Calculated properties

HfBe5 [P6/mmm] by r2SCAN => resistivity at 300 K 26.7 μΩ cm
KCu2Te2 [I4/mmm] by r2SCAN => resistivity at 300 K 36.7 μΩ cm
SrPtN [P42/mmc] by r2SCAN => resistivity at 300 K 4.9 μΩ cm
C15 LaRh2 [Fd-3m] by PBEsol => resistivity at 300 K 27.2 μΩ cm